DFT results

| Crystal | System | Functional | Remark | Result |
|---|---|---|---|---|
| hydrogenated amorphous silicon carbide (SiC:H) with 42% H (modelled as Si40C44H60) | reaction Si-C + HCl → Si-Cl + H-C of one molecule with one Si-C bond, at one 1.95 Å bond picked as typical, with the attacked Si bonded to 1 H and 3 C, and the leaving C to 4 Si at angles of 108°, 109° and 110° to the bond, in the product | r²SCAN+rVV10 | the glass is a bond-switching model | q_Bader(attacked Si) 2.76 e; net atomic charge of the leaving C from Bader analysis -2.05 e; AIM charge on the chlorine atom from the reactant molecule -0.77 e; net atomic charge of the transferred H from Bader analysis 0.06 e |
| vitreous Si2N2O | reaction Si-O + H2S → Si-SH + H-O of one molecule with one Si-O bond, at one 1.63 Å bond picked for a low transition state and for a low product, with the attacked Si bonded to 3 O and 1 N, and the leaving O to 2 Si at an angle of 120° to the bond, before the molecule comes | r²SCAN+rVV10 | a learned potential made the glass | q_Bader(attacked Si) 3.19 e; net atomic charge of the leaving O from Bader analysis -1.62 e |
| amorphous Si:H at 10 at.% H concentration (cell composition H12Si108) | reaction Si-Si + H2S → Si-SH + H-Si of one molecule with one Si-Si bond, at one 2.36 Å bond picked as typical, with the attacked Si bonded to 4 Si, and the leaving Si to 4 Si at angles of 88°, 102° and 111° to the bond, at the transition state | r²SCAN+rVV10 | a learned potential made the glass; other bonds change too | q_Bader(attacked Si) 0.12 e; net atomic charge of the leaving Si from Bader analysis 0.00 e; AIM charge on the sulfur atom from the reactant molecule -0.51 e; net atomic charge of the transferred H from Bader analysis -0.29 e |
| SiO2 (amorphous, low density) | reaction Si-O + HCl → Si-Cl + H-O of one molecule with one Si-O bond, product of attack on a representative 1.63 Å Si–O bond, attacked Si initially coordinated by 4 O, leaving O by 2 Si at 127° to that bond | r²SCAN+rVV10 | the glass is a bond-switching model | q_Bader(attacked Si) 3.19 e; net atomic charge of the leaving O from Bader analysis -1.49 e; AIM charge on the chlorine atom from the reactant molecule -0.74 e; net atomic charge of the transferred H from Bader analysis 0.66 e |
| Si36O75H6 model of amorphous SiO2 with a 1:6 OH-to-Si ratio | reaction Si-O + HBr → Si-Br + H-O of one molecule with one Si-O bond, at one typical 1.59 Å bond of the attacked SiO4 unit, leaving O shared by 2 Si with a bond angle of 172°, transition-state values | r²SCAN+rVV10 | the glass is a bond-switching model; the attacked bond doesn't fully break | q_Bader(attacked Si) 3.19 e; net atomic charge of the leaving O from Bader analysis -1.55 e; AIM charge on the bromine atom from the reactant molecule -0.66 e; net atomic charge of the transferred H from Bader analysis 0.70 e |
| amorphous Si42C10O64 cell representing H-free SiOC with 9 at.% C | reaction Si-C + H2S → Si-SH + H-C of one molecule with one Si-C bond, at one 1.97 Å bond picked for a low product, with the attacked Si bonded to 3 O and 1 C, and the leaving C to 4 Si at angles of 100°, 110° and 111° to the bond, with the molecule beside it, before it reacts | r²SCAN+rVV10 | the glass is a bond-switching model | q_Bader(attacked Si) 3.12 e; net atomic charge of the leaving C from Bader analysis -2.72 e; AIM charge on the sulfur atom from the reactant molecule 0.05 e; net atomic charge of the transferred H from Bader analysis -0.01 e |